Simulation summary

GGA-PBEsol predicts that the neutral Ca vacancy in Cu4CaSi3 (space group P4/mmm, no. 123) (cell size N_atoms = 32) has a density of states within about 0.4 eV of the Fermi energy of 0.394 states/eV per atom.

HISS predicts that Sn substituting for Al (12-fold site) in Co5Al6 (space group C2/m) (1 in 18) has a density of states within about 0.4 eV of the Fermi energy of 0.229 states/eV per atom.

HSE06 predicts that CrMgO3 (space group R-3, no. 148) (remark: doubtful: the run may have ended in a false, metastable or unconverged electronic or spin state) has a density of states within about 0.4 eV of the Fermi energy of 0.151 states/eV per atom and a highest spin moment of any atom of 1.963 μ_B.

SOGGA11 predicts that Al15AgNi2Co3 (space group Cm, no. 8) has a density of states within about 0.4 eV of the Fermi energy of 0.476 states/eV per atom, a spin polarization ratio near the Fermi energy of -8.38 % and a highest spin moment of any atom of 0.465 μ_B.

r²SCAN gives Ga5Mn6 (space group P63/mmc, no. 194) a density of states within about 0.4 eV of the Fermi energy of 0.648 states/eV per atom, a spin polarization ratio near the Fermi energy of -26.29 % and a highest spin moment of any atom of 3.109 μ_B.

HSE06 gives Ga3CuPd4Sr2 (space group P-4m2, no. 115) a density of states within about 0.4 eV of the Fermi energy of 0.382 states/eV per atom.

rVV10 predicts that Sn3Si3CGe5 (space group Cm, no. 8) has a density of states within about 0.4 eV of the Fermi energy of 0.066 states/eV per atom.

r2SCAN+rVV10 predicts that In3NiPt2La3 (space group P-62m, no. 189) has a density of states within about 0.4 eV of the Fermi energy of 0.654 states/eV per atom.

HSE06 gives a neutral Ga-on-Sb antisite in Ba6GaSb2 (space group P31m) (27-atom cell) a density of states within about 0.4 eV of the Fermi energy of 0.588 states/eV per atom.

HSE06 predicts that AlRu4Ti3 (space group Pmmm, no. 47) has a density of states within about 0.4 eV of the Fermi energy of 0.291 states/eV per atom.

r²SCAN gives neutral antisite Ca on the Sn sublattice in Sn3CaBa4O12 (space group Im-3m, no. 229) (cell size N_atoms = 40) a density of states within about 0.4 eV of the Fermi energy of 0.818 states/eV per atom.

HSE06 gives a neutral Ir-on-W antisite (site 2 of 2) in WIrRh2 (space group Amm2) (32-atom cell) a density of states within about 0.4 eV of the Fermi energy of 0.612 states/eV per atom.

r2SCAN+SOC gives neutral antisite Cu on the Au sublattice in Sn4Cu3Au (space group P-3m1, no. 164) (cell size N_atoms = 48) a density of states within about 0.4 eV of the Fermi energy of 0.324 states/eV per atom.

r²SCAN predicts that the neutral Ni vacancy (site 2 of 2) in Ni4PdSc5 (space group P4/mmm, no. 123) (cell size N_atoms = 40) has a density of states within about 0.4 eV of the Fermi energy of 0.663 states/eV per atom.

GGA-PBEsol predicts that Ga substituting for Co (site 1 of 2) in Co4PtNi15 (space group P4/mmm) (25% Ga) has a density of states within about 0.4 eV of the Fermi energy of 1.325 states/eV per atom, a spin polarization ratio near the Fermi energy of -58.73 %, a net spin magnetisation per cell of 13.7 μ_B and a highest spin moment of any atom of 1.776 μ_B.

HSE06 gives Pd at the Ag position (next to 9 Ag and 3 Al) in Al2Cu3Ag2 (space group P3m1, no. 156) (doped with 6.25% palladium) a density of states within about 0.4 eV of the Fermi energy of 0.205 states/eV per atom.

r²SCAN gives Br substituting for As (6-fold site) in WAs2 (space group C2/m) (1 in 24) a density of states within about 0.4 eV of the Fermi energy of 0.429 states/eV per atom.

HSE06 predicts that a neutral Pt vacancy (site 2 of 4) in NbPt9Zn2 (space group P4/mmm) (24-atom cell) has a density of states within about 0.4 eV of the Fermi energy of 0.472 states/eV per atom.

HSE06 predicts that the neutral Si vacancy in AuYSi (space group P63mc, no. 186) (cell size N_atoms = 24) has a density of states within about 0.4 eV of the Fermi energy of 0.359 states/eV per atom.

GGA-PBEsol gives Mo at the Ta position in ordered Ta0.5Nb0.5W3 (space group P4/mmm, no. 123) (on 1 of 4 sublattice sites) a density of states within about 0.4 eV of the Fermi energy of 0.404 states/eV per atom.

SCAN gives the neutral O vacancy in AlY3O (space group Pm-3m, no. 221) (cell size N_atoms = 40) a density of states within about 0.4 eV of the Fermi energy of 0.613 states/eV per atom.

HSE06 predicts that Y9Cu2Pd22Au3 (space group P1) (close pair) has a density of states within about 0.4 eV of the Fermi energy of 0.278 states/eV per atom.

GGA-PBEsol gives Mn substituting for Cu (next to 3 Cu and 9 Pt) in Pt2Cu (space group P3m1) (1 in 12) a density of states within about 0.4 eV of the Fermi energy of 0.820 states/eV per atom, a spin polarization ratio near the Fermi energy of 1.32 %, a net spin magnetisation per cell of 4.254 μ_B and a highest spin moment of any atom of 3.788 μ_B.

LDA gives Ag6SbAsO8 (space group P23) a density of states within about 0.4 eV of the Fermi energy of 0.376 states/eV per atom.